First-principles data

crystal, space group, case, functional, remark, result
β-silicon nitride, -, "H_i-H_i complex, μ_tot(q = -1) = 1 μB, μ_tot(q = -2) = 0 μB, q = -2 in a metastable atomic configuration", r²SCAN, one charge is never the lowest (negative U); the pair isn't bound at some charges, total mass-weighted distortion ΔQ (-1/-2) 2.60 amu^½ Å; ΔR_max between charge states -1 and -2 0.27 Å
cubic Y2O3, Ia-3, "vanadium (V, which isn't a vacancy) on Y's site, on the Y site with 6 O neighbours at a mean 2.28 Å, net spin 1 μB at charge +3 and 0 μB at charge +2", HSE06, -, total mass-weighted distortion ΔQ (+3/+2) 3.06 amu^½ Å; ΔR_max between charge states +3 and +2 0.24 Å